We ran hybrid DFT (HSE06) on a dangling bond of N3≡Ga• type near the SiO2 interface with both polar faces of GaN (Ga-face GaN(0001)/SiO2, interface no. 1, 0.6 Å on the GaN side) (remark: one site in one model; one charge is only metastable; this method failed its lab check on Si and SiC) and found that its energy of the 0/-1 transition level relative to the valence-band edge of GaN is 3.57 eV, its depth of the (0/-1) level below the GaN conduction band minimum is -0.36 eV, its 0/-1 CTL referenced to the VBM of amorphous SiO2 is 4.61 eV and its CTL (0/-1) depth below the a-SiO2 CBM is 2.87 eV. We ran TASK on a Ga vacancy near the interface of Al2O3 on GaN(0001) (depth 4.2 Å in GaN, interface 2 = N-polar (000-1) GaN meeting Al2O3, 4 N nearest neighbours) (remark: one site in one model; the same calculation in HSE06 missed its lab check) and found that its energy of the 0/-1 transition level relative to the valence-band edge of GaN is 0.93 eV, its energy of the -1/-2 transition level relative to the valence-band edge of GaN is 1.29 eV and its energy of the -2/-3 transition level relative to the valence-band edge of GaN is 1.71 eV.